DFT results

At the RPBE//r²SCAN+rVV10 level, the etch step (*N)3SiF + HF(g) + HF(g) → (*N)2SiF2 + *NH + HF(g) (HF breaking the Si-N back bond, with a second HF as the proton's relay) on β-Si$_{3}$N$_{4}$(10$\bar{1}$0) surface with 4.5 NH$_{2}$ groups and 4.5 NH groups per nm² (1.32 nm² cell) (remark: not checked against measurements) shows a combined adsorption energy E$_{ads}$ of both molecules in the pre-reaction complex (negative if favourable) of -0.34 eV, an overall reaction energy (isolated reactants to isolated products) of -0.06 eV and an energy of the separated products relative to the separated reactants for the best site found of -0.30 eV.
At the rev-vdW-DF2//r²SCAN+rVV10 level, the etch step (*O)3SiF + HF(g) + H2O(g) → (*O)2SiF2 + *OH + H2O(g) (HF breaking the Si-O back bond, with H2O as the proton's relay) on amorphous SiO2 with 4.1 F per nm² (at the Si that starts bonded to F at 1.56, O at 1.61, O at 1.62 and O at 1.64 Å, whose 1.64 Å bond breaks, 1.45 nm² cell) (remark: not checked against measurements; one patch of a glass that a learned potential made; one site of one small amorphous model; the surface is metastable, as it has a lower form) shows a combined adsorption energy E$_{ads}$ of both molecules in the pre-reaction complex (negative if favourable) of -1.00 eV, an overall reaction energy (isolated reactants to isolated products) of -1.17 eV, an energy of the separated products relative to the separated reactants for the best site found of -1.28 eV, a reaction energy from separated reactants to adsorbed products of -1.77 eV and a desorption energy of the gas-phase product of 0.60 eV.
According to rev-vdW-DF2//r²SCAN+rVV10, the etch step (*Ge)2(*GeH)Ge(OH) + H2O(g) + NH3(g) → (*Ge)(*GeH)Ge(OH)2 + *GeH + NH3(g) (H2O breaking the Ge-Ge back bond, with NH3 as the proton's relay) on H-terminated Ge(100)-(2×1) (one H per dimer atom) (1.28 nm² cell) (remark: not checked against measurements) has a combined adsorption energy E$_{ads}$ of both molecules in the pre-reaction complex (negative if favourable) of -1.02 eV, an overall reaction energy (isolated reactants to isolated products) of 0.43 eV, a reaction energy from separated reactants to adsorbed products of 0.06 eV and a desorption energy of the gas-phase product of 0.37 eV.
According to RPBE//r²SCAN+rVV10, the etch step (*Ge)(*Si)(*SiH)Ge(OH) + H2O(g) + H2O(g) → (*Ge)(*SiH)Ge(OH)2 + *SiH + H2O(g) (H2O breaking the Ge-Si back bond, with a second H2O as the proton's relay) on Si0.5Ge0.5(100)-(2×1), with one H on each dimer atom (at the Ge that starts bonded to O at 1.81, Si at 2.40, Si at 2.48 and Ge at 2.45 Å, whose 2.40 Å bond breaks, 1.22 nm² cell) (remark: not checked against measurements; one random arrangement of the alloy) has a combined adsorption energy E$_{ads}$ of both molecules in the pre-reaction complex (negative if favourable) of -0.10 eV, an overall reaction energy (isolated reactants to isolated products) of 0.71 eV, a reaction energy from separated reactants to adsorbed products of 0.72 eV and a desorption energy of the gas-phase product of -0.01 eV.